Calculations on I substituting for Se (site 2 of 4) in NbW3Se8 (space group Pmm2) (1 in 16) with r²SCAN+D3(BJ) yield a cell parameter a of 3.350 angstrom, a c-axis length of 5.806 angstrom, an average distance from the dopant site to its 3 nearest neighbors of 2.747 angstrom and a relative variation of the volume per atom of -0.059 %. Calculations on Ta2Cu (space group #69) with DFT (r2SCAN) yield a cell parameter a of 3.582 angstrom, a b of 4.241 angstrom, a c-axis length of 12.64 angstrom, a mass per unit volume of 14.71 g cm⁻³, a ⟨d_NN⟩ of 2.698 angstrom and a Ta–neighbour distance averaged over the 14 closest atoms of 2.969 angstrom. With DFT (r2SCAN), we obtain for Hf_Zn in zincblende ZnTe (1 in 16) a cell parameter a of 6.148 angstrom, an average distance from the dopant site to its 4 nearest neighbors of 2.798 angstrom and a relative variation of the volume per atom of 1.737 %. With DFT (r2SCAN), we obtain for ordered Cd0.8Hg0.2S0.6Te0.4 (space group #8) a cell parameter a of 7.536 angstrom, a b of 4.351 angstrom and a c-axis length of 17.99 angstrom. With HSE06+D3, we obtain for Sb_Bi (4-fold site) in Bi2OS2 (space group #129) (25% Sb) a cell parameter a of 3.897 angstrom, a c-axis length of 13.88 angstrom, an average distance from the dopant site to its 4 nearest neighbors of 2.259 angstrom and a relative variation of the volume per atom of -2.193 %. Calculations on Zr3IrNi2Zn3 (space group P-62m) with DFT (r2SCAN) yield a cell parameter a of 7.070 angstrom, a c-axis length of 3.302 angstrom, a mass per unit volume of 9.053 g cm⁻³, a ⟨d_NN⟩ of 2.618 angstrom and a smallest interatomic separation of 2.557 angstrom. Calculations on W_Ge (site 1 of 2) in Ge-III (1 in 48) with hybrid DFT (HSE06) yield a cell parameter a of 5.947 angstrom, a c-axis length of 7.071 angstrom, an average distance from the dopant site to its 4 nearest neighbors of 2.527 angstrom and a relative variation of the volume per atom of 0.012 %. With DFT (r2SCAN), we obtain for Pb_Mo (6-fold site) in Mo5Ge3 (space group #15) (1 in 20) a cell parameter a of 11.12 angstrom, a b of 9.853 angstrom, a c-axis length of 5.171 angstrom, an average distance from the dopant site to its 6 nearest neighbors of 2.784 angstrom and a relative variation of the volume per atom of 3.436 %.